gallium zinc oxide (amorphous, 5 Ga per 1 Zn), Ga atom (with a share of the trapped electrons; neighbours O at 1.97, 1.98, 1.99 and 2.05 Å; nearest metal Ga at 2.64 Å; 1.64 Å from the defect) at an O vacancy (charge 0; the missing O was bonded to 3 Ga; nearest metals Ga at 1.6 Å, Ga at 1.6 Å, Ga at 2.3 Å, Ga at 3.3 Å and Ga at 3.7 Å) / DFT (r2SCAN) (remark: such values missed their lab check; a learned potential made the glass) / ⁷¹Ga quadrupole coupling constant (C_Q): 19.0 MHz / quadrupolar asymmetry parameter η$_Q$: 0.58
the gas-phase reaction MoCl5 + B(OH)(OSiH3)2 → Mo(OB(OSiH3)2)Cl4 + HCl, second reactant: a molecular model of boron's hydroxyl; surface modeled: silica / transition-state theory with Eckart tunneling on r2SCAN-D4//ωB97X-D3(BJ) (remark: not checked against measurements) / log10(k$_∞$/cm³ molecule⁻¹ s⁻¹) at 100 °C: -18.2 / log10(k$_∞$/cm³ molecule⁻¹ s⁻¹) at 200 °C: -17.8 / log10(k$_∞$/cm³ molecule⁻¹ s⁻¹) at 300 °C: -17.5 / log10(k$_∞$/cm³ molecule⁻¹ s⁻¹) at 400 °C: -17.2
splitting of chemisorbed SiClF$_2$ into adsorbed SiClF and a fluorine adatom on Si-terminated NbSi$_2$(10$\bar{1}$2) / r2SCAN+rVV10//rev-vdW-DF2 (remark: the same calculation in rev-vdW-DF2 missed its lab check) / transition-state energy relative to the adsorbed reactant: 0.23 eV
an adlayer of N(CH3)2 on N/Ti-terminated TiN(100), 1.07 nm² cell / r2SCAN+rVV10//rev-vdW-DF2 (remark: not checked against measurements) / coverage-dependent average formation energy per adsorbate, θ = 0.9 nm⁻², relative to CH$_4$, NH$_3$ and H$_2$ in the gas phase: 1.32 eV / coverage-dependent average formation energy per adsorbate, θ = 1.9 nm⁻², relative to CH$_4$, NH$_3$ and H$_2$ in the gas phase: 1.26 eV / coverage-dependent average formation energy per adsorbate, θ = 2.8 nm⁻², relative to CH$_4$, NH$_3$ and H$_2$ in the gas phase: 1.25 eV / coverage-dependent average formation energy per adsorbate, θ = 3.7 nm⁻², relative to CH$_4$, NH$_3$ and H$_2$ in the gas phase: 1.24 eV / coverage-dependent average formation energy per adsorbate, θ = 4.7 nm⁻², relative to CH$_4$, NH$_3$ and H$_2$ in the gas phase: 1.31 eV / coverage-dependent average formation energy per adsorbate, θ = 5.6 nm⁻², relative to CH$_4$, NH$_3$ and H$_2$ in the gas phase: 1.47 eV
amorphous 2:2:1 indium-gallium-zinc oxide, O atom (bonded to 1 In and 2 Ga at 1.86 to 2.11 Å), quenched sample no. 5, free of defects / LAK on r2SCAN geometries (remark: such values missed their lab check; a learned potential made the glass) / ¹⁷O QCC (C_Q): 4.09 MHz
an isolated pair of neutral S and Re atoms, lowest electronic state found / scalar-relativistic r2SCAN / energy of the HOMO with the atoms 1.2 Å apart: -4.60 eV / energy of the HOMO with the atoms 1.3 Å apart: -4.67 eV / energy of the HOMO with the atoms 1.4 Å apart: -4.31 eV / energy of the HOMO with the atoms 1.5 Å apart: -4.16 eV / energy of the HOMO with the atoms 1.6 Å apart: -4.14 eV / energy of the HOMO with the atoms 1.8 Å apart: -4.66 eV
one Sn atom on free-standing monolayer 1H-MoS2 with a 21.8° tilt boundary of pentagons and heptagons, with Mo-Mo bonds / r2SCAN+rVV10 (remark: not checked against measurements) / through-plane migration barrier across the sheet from the landing site: 2.87 eV
tBuCOOH adsorbed on amorphous HfO2 with 6.7 OH per nm², coverage 0.84 × 10¹⁴ cm⁻², molecular state / rev-vdW-DF2//r2SCAN+rVV10 (remark: not checked against measurements; one small patch, and a learned potential made the glass; at best metastable, as a reacted form is lower in r2SCAN+rVV10) / adsorbate binding energy E$_b$ (more negative = stronger binding): -1.35 eV
cubic CoSi$_2$ (cobalt disilicide) in No. 225, vacancy-mediated Si self-diffusion jump, 2.66 Å hop along (0, 0, 0.5) in fractional coordinates / r2SCAN + a wind-force scattering model (remark: this method missed its lab check; may depend on the cell's size; its sign is often wrong in transition metals) / electromigration wind-force coefficient K, Z*$_{wind}$ × ρ, with j parallel to the jump vector (negative = force in the direction of electron flow): 315 micro-ohm cm
B- and P-doped silica glass with B:P:Si = 3:2:14 (simulated as Si$_{28}$B$_6$P$_4$O$_{75}$), reaction P-O + H2O → P-OH + H-O of one molecule with one P-O bond, at one 1.58 Å bond between the attacked P (bonded to 4 O) and the leaving O (bonded to 1 P and 1 Si, bond angle 131°), selected for its low transition state / PBE0-D3(BJ) on r2SCAN+rVV10 geometries (remark: barely checked against measurements; the glass is a bond-switching model; other bonds change too; probably about 0.2 eV too low, to judge by coupled cluster on molecules; the highest of 3 saddles; the H passes by way of another atom; includes the molecule's move from another atom, where it may react more easily; a higher saddle may lie on the way) / activation barrier ΔE‡ referenced to the molecule's most stable precursor state at the bond: 1.34 eV
zinc-blende Si$_{0.5}$Ge$_{0.5}$, $\mathrm{Ge_{i}}$, ordered alloy, lowest-energy configuration for each charge state / hybrid DFT (HSE06) (remark: not checked against measurements) / ΔE$_f$ (q = +2, E$_F$ = E$_{VBM}$) at a hydrostatic volume change ΔV/V$_0$ = -1.5%: 162 meV / ΔE$_f$ (q = +2, E$_F$ = E$_{VBM}$) at a hydrostatic volume change ΔV/V$_0$ = +1.5%: -156 meV / E$_f$(ε) − E$_f$(0) for charge state q = +2 with E$_F$ at the VBM, biaxial strain ε = -2% in the (001) plane, most favorable orientation: 474 meV / E$_f$(ε) − E$_f$(0) for charge state q = +2 with E$_F$ at the VBM, biaxial strain ε = +2% in the (001) plane, most favorable orientation: 74 meV / ΔE$_{form}$ (-1% strain, uniaxial stress ∥ [110], q = +2, E$_F$ at VBM, most stable orientation): 207 meV / ΔE$_{form}$ (+1% strain, uniaxial stress ∥ [110], q = +2, E$_F$ at VBM, most stable orientation): 16 meV
free-standing (10-11) film of 8 cation layers cut from hexagonal (P-3m1) La2O3, hkl relative to a 3.9 Å × 3.9 Å × 6.1 Å cell, unpassivated / one-shot HSE06 on r2SCAN+rVV10 orbitals and geometries (remark: not checked against measurements) / surface energy σ (mean of both faces): 1.20 J/m^2 / energy relative to the bulk hexagonal (P-3m1) phase: 256.7 meV per cation
acid dissociation [Nb(C$_4$H$_4$O$_6$)(OH)$_3$(H$_2$O)] ⇌ [NbO(C$_4$H$_4$O$_6$)(OH)$_2$]⁻ + H$_2$O + H⁺ in aqueous solution, ligand, in any protonation state: L-tartrate / PBE0-D3(BJ)/SMD//B3LYP-D4 with no outer waters and a literature proton hydration energy (remark: the same calculation in ωB97M-V/SMD missed its lab check; the method's mean absolute error on like measurements is 4.1 log units) / −log₁₀ K$_a$ (T = 25 °C): 2.4
HfF4(100), reaction HfH2* + F* + H2(g) → HfH3* + HF(g) at a top Hf atom (originally bonded to 6 F), 1.52 nm² cell / rev-vdW-DF2//r2SCAN+rVV10 (remark: not checked against measurements) / energy change on ligand uptake: 2.07 eV
the gas-phase dissociation AlMe2(acac) → AlMe(acac) + CH3, acac: acetylacetonato / r2SCAN-D4//ωB97X-D3(BJ) (remark: not checked against measurements) / bond dissociation energy D_0: 3.48 eV
hydroxylated α-Al$_2$O$_3$ substrate, (0001) face, bridging OH site density 15.3 nm⁻², reaction O-H* + O-SiH2I* → (O)2SiH2* + HI (later ligand exchange; following O-H* + SiH2I2 → O-SiH2I* + HI; the grafted Si is bonded to one O of the surface), lateral cell area of 1.37 nm² / r2SCAN+rVV10 (remark: the saddle covers only part of the step) / q$_{Bader}$ of the reacting H atom at the TS: 0.58 e / q$_{Bader}$ of the reacting Si atom at the TS: 2.81 e / q$_{Bader}$ of the reacting I atom at the TS: -0.58 e